Calculated properties

orthorhombic NaFeSiF7 (No. 74), element: Na; r2SCAN; calculated band gap after complete Na removal: 2.72 eV
monoclinic Na2NiF4 (No. 14), element: Na; r2SCAN+U; calculated band gap after complete Na removal: 0.00 eV
orthorhombic NaFeGeF7 (No. 74), element: Na; r2SCAN; calculated band gap after complete Na removal: 2.90 eV
Na2Mn2As2O7(AsO4) (C2), element: Na; PBE+U; calculated band gap after complete Na removal: 0.00 eV
rhombohedral NaMn2AsO6 (No. 146), element: Na; r2SCAN; calculated band gap after complete Na removal: 1.05 eV